Calculated properties

PET-OMat-S (machine-learned potential) gives Ti₄Ru₅Ga intermetallic [No. 123] a K_0 of 203 GPa.
r²SCAN gives CrPdAgAu intermetallic [No. 47] a K_0 of 133 GPa.
PET-OMat-S (machine-learned potential) gives SnSi₃CGe₃ [No. 160] a K_0 of 78 GPa.
PET-OMat-S (machine-learned potential) gives Rh₂Cu₅NiPd₄ intermetallic [No. 107] a K_0 of 163 GPa.
GGA-PBEsol predicts that RaAgSF [No. 129] has a K_0 of 59 GPa.
HSE gives the titanium nickel silicide TiNi₂Si₂ [No. 139] a K_0 of 183 GPa.
PET-OMat-S (machine-learned potential) predicts that the scandium zirconium nitride Sc₂ZrN₂ [No. 166] has a K_0 of 126 GPa.
PET-OMAD-S (machine-learned potential) gives In₃GaAl₂As₂P₄ [No. 8] a K_0 of 68 GPa.
GGA-PBEsol predicts that NbCo₃NiAg intermetallic [No. 160] has a K_0 of 218 GPa.
PET-OMAD-S (machine-learned potential) predicts that Ca3Pd2Ga3Ge [P-62m] has a K_0 of 62 GPa.
GGA-PBEsol predicts that ZrTiMo2C4 [C2/m] has a K_0 of 298 GPa.
PET-OMat-S (machine-learned potential) gives the molybdenum tungsten silicide Mo₄W₂Si₃ [No. 5] a K_0 of 147 GPa.
r²SCAN gives Cs2MgBr3Cl [Immm] a K_0 of 18 GPa.
PET-OMat-S (machine-learned potential) predicts that Ni₄Cu intermetallic [No. 12] has a K_0 of 194 GPa.
SevenNet-0 (machine-learned potential) predicts that BeMgGe2N4 [Ama2] has a K_0 of 163 GPa.
EAM (force field) gives Co₃Pd₂Ni₃ intermetallic [No. 156] a K_0 of 159 GPa.